Computed values

Nb3GaC (Pm-3m, #221) by DFT (r2SCAN) -> largest atomic magnetic moment 0.19 μB, saturation magnetization 0.20 T, abs(P(EF)) 11 %, min(E_non-FM) − EFM 12 meV per magnetic atom
C2/m As2Te3(001) on I4/mcm SrS2(100) by r²SCAN+rVV10 -> work of interfacial separation 0.435 J/m2, shortest interatomic distance across the interface 2.57 Å, interface dipole 0.404 eV
Ag2BaS2(0001)/Sr3GaN3(0001) by r²SCAN+rVV10 -> work of interfacial separation 1.43 J/m2, shortest interatomic distance across the interface 2.31 Å, interface dipole 1.04 eV
Pm-3m PrB6(111) on P4/mmm BaNb7O9(001) by r²SCAN+rVV10 -> work of interfacial separation 0.994 J/m2, shortest interatomic distance across the interface 2.39 Å, contact potential difference Φ(PrB6) − Φ(BaNb7O9) 1.10 eV
A15 W(110)/Bi12GeO20(110) by r²SCAN+rVV10 (remark: this method failed a lab check: work of separation) -> work of interfacial separation 3.15 J/m2
film of NaCl(100) on SrN2O6(100) by r²SCAN+rVV10 with HSE06 band edges -> VBM of NaCl relative to SrN2O6 2.24 eV, CBM of NaCl relative to SrN2O6 3.14 eV
film of Ca3AsN(001) on SnO2(100), coincidence cell 4 by r²SCAN+rVV10 with HSE06 band edges -> VBM of Ca3AsN relative to SnO2 3.64 eV, CBM of Ca3AsN relative to SnO2 2.42 eV
MgB7(010)/Sb2Se3(100) by r²SCAN+rVV10 -> work of interfacial separation 2.13 J/m2, shortest interatomic distance across the interface 2.03 Å, interface dipole -0.552 eV
CuAlSe2(101)/Rb2Se3(110) by r²SCAN+rVV10 -> work of interfacial separation 0.431 J/m2, shortest interatomic distance across the interface 2.44 Å, interface dipole 1.19 eV
LaOCl/BiTeI bilayer by HSE06 with r²SCAN's spin-orbit shift -> calculated bandgap of BiTeI 1.17 eV, calculated bandgap of LaOCl 5.90 eV
Si(111)/InGaO3(10-10), coincidence cell 3 by r²SCAN+rVV10 -> shortest interatomic distance across the interface 1.66 Å
Pm-3m Sc3InN(100) on Pm-3m CsCl(110) by r²SCAN+rVV10 with HSE06 band edges (remark: this method failed a lab check: a barrier's change between two metals on one substrate) -> n-type barrier height 1.35 eV, p-type barrier height 5.24 eV